First-principles data

Within rev-vdW-DF2, the reaction NiCp(NO)* → Ni(cyclo[CCHCHCHCH])(NO)* + H* on Al/Ni-terminated NiAl(110) precovered with 2.1 CH3CH(CH2)CH3 per nm² (0.94 nm² cell) is found to have a C-H distance in the transition state (breaking bond) of 1.74 Å, a magnitude of the transition state's imaginary frequency (rigid slab) of 722 cm-1, a net Bader charge on the adsorbate in the transition state of -2.17 e and a zero-point correction to the forward barrier of -0.22 eV.
Within rev-vdW-DF2, cyclo[C(CH(CH<sub>2</sub>)(CH<sub>3</sub>))CHCHC(CH<sub>3</sub>)CHCH]* + O* → cyclo[C(C(CH<sub>2</sub>)(CH<sub>3</sub>))CHCHC(CH<sub>3</sub>)CHCH]* + OH* on Ru(10-15) (remark: a lower path, on which other bonds change too, may exist) is found to have a C-H distance in the transition state (breaking bond) of 1.42 Å, a H-O distance in the transition state (forming bond) of 1.36 Å, a magnitude of the transition state's imaginary frequency (rigid slab) of 1468 cm-1, a net Bader charge on the adsorbate in the transition state of -1.31 e and a zero-point correction to the forward barrier of -0.22 eV.
the reaction N(CH3)2* → CH3NCH2* + H* on Al/Cu-terminated θ-CuAl2(101) was studied in rev-vdW-DF2, where its C-H distance in the transition state (breaking bond) equals 1.85 Å, its magnitude of the transition state's imaginary frequency (rigid slab) equals 444 cm-1, its net Bader charge on the adsorbate in the transition state equals -0.84 e and its zero-point correction to the forward barrier equals -0.19 eV.
Within rev-vdW-DF2, the bond-breaking step that turns adsorbed CH<sub>3</sub>C(CH<sub>2</sub>)CH<sub>3</sub> into adsorbed CH<sub>3</sub>C(CH<sub>2</sub>)CH<sub>2</sub> plus hydrogen adatom on Hf/N-terminated HfN(100) is found to have a C-H distance in the transition state (breaking bond) of 1.54 Å, a magnitude of the transition state's imaginary frequency (rigid slab) of 812 cm-1, a net Bader charge on the adsorbate in the transition state of -0.98 e and a zero-point correction to the forward barrier of -0.10 eV.
Within rev-vdW-DF2, the reaction Ni(Me-amd)2* → Ni(CH3NC(CH3)NCH2)(Me-amd)* + H* on Ni/Si-terminated NiSi(111) precovered with 2.6 Si per nm² (1.54 nm² cell, Me-amd: N,N'-dimethylacetamidinate) (remark: the saddle has no imaginary mode on a rigid slab; DFT didn't follow the whole path) is found to have a C-H distance in the transition state (breaking bond) of 2.26 Å, a net Bader charge on the adsorbate in the transition state of -0.77 e and a zero-point correction to the forward barrier of -0.22 eV.
Within rev-vdW-DF2, the bond-breaking step that turns adsorbed CH<sub>3</sub>CHCH<sub>2</sub> into adsorbed CH<sub>3</sub>CHCH plus hydrogen adatom on Si/Ti-terminated Ti<sub>5</sub>Si<sub>3</sub>(0001) (remark: the program warned about an electronic state) is found to have a C-H distance in the transition state (breaking bond) of 1.42 Å, a magnitude of the transition state's imaginary frequency (rigid slab) of 847 cm-1, a net Bader charge on the adsorbate in the transition state of -1.28 e and a zero-point correction to the forward barrier of -0.15 eV.
the bond-breaking step that turns adsorbed CH<sub>3</sub>CCH into adsorbed CH<sub>2</sub>CCH plus hydrogen adatom on Al/Ru-terminated RuAl(110) was studied in rev-vdW-DF2, where its C-H distance in the transition state (breaking bond) equals 1.64 Å, its magnitude of the transition state's imaginary frequency (rigid slab) equals 765 cm-1, its net Bader charge on the adsorbate in the transition state equals -1.17 e and its zero-point correction to the forward barrier equals -0.15 eV.
CCHCHCHCHC* + O* → CCHCHCHCC* + OH* on Ir(100) was studied in rev-vdW-DF2, where its C-H distance in the transition state (breaking bond) equals 1.31 Å, its H-O distance in the transition state (forming bond) equals 1.38 Å, its magnitude of the transition state's imaginary frequency (rigid slab) equals 1299 cm-1, its net Bader charge on the adsorbate in the transition state equals -1.34 e and its zero-point correction to the forward barrier equals -0.10 eV.